Computed values

According to r2SCAN, a 2D slab of PtNb2Te6 (space group C2/m) (1L nanosheet) has an electron work function of 4.74 eV. At the r2SCAN+rVV10 level, the (11-20) MgScS2 surface (space group R-3m) (3.6 Å slab) shows an electron work function of 2.79 eV. At the PBEsol level, the (1 1 0) V4MoPt5 surface (space group P4/mmm) (5.7 Å slab) shows an electron work function of 4.81 eV. At the r2SCAN level, a (11-20) slab of MgScIr2Ga2 (thickness ≈ 9 Å) shows an electron work function of 4.42 eV. At the N12 level, the (0 1 0) Ta5Mo surface (space group Cmmm) (20.8 Å slab) shows an electron work function of 4.53 eV. At the r2SCAN level, the (0 0 1) NbVB surface (space group I4/mmm) (13.0 Å slab) shows an electron work function of 3.57 eV. At the PBEsol level, the (10-10) HfNiAuAl surface (space group P-3m1) (3.7 Å slab) shows an electron work function of 4.01 eV. According to PBEsol, the (010) surface of La2YRhPd2Sn3 (space group Amm2) (19.6 Å film) has an electron work function of 2.77 eV. According to PBEsol, a (001) film of Au2Cu (about 11 Å thick) (remark: doubtful) has an electron work function of 5.12 eV. At the r2SCAN level, the (1 1 0) In2Ge surface (space group Fm-3m) (11.9 Å slab) shows an electron work function of 4.14 eV. According to PBEsol, the (001) surface of Ti2ZnN (space group Cmcm) (8.3 Å film) has an electron work function of 3.91 eV. At the PBEsol level, a Si substitutional on B in a sheet of boron monoselenide (substitution level 1/32) shows an electron work function of 2.94 eV. According to PBEsol, a (110) slab of TmTl (thickness ~11 Å, Zn replacing the outermost Tl atoms) has an electron work function of 3.27 eV. According to PBEsol, the (10-10) TaFeB surface (space group P-62m) (15.3 Å slab) has an electron work function of 3.92 eV. At the HSE12s level, the (100) surface of La5Ir2Zn5 (space group C2/m) (17.2 Å film) shows an electron work function of 2.61 eV. At the LDA level, the (110) surface of In3Se2S2 (space group C2/m) (7.4 Å film) shows an electron work function of 5.17 eV.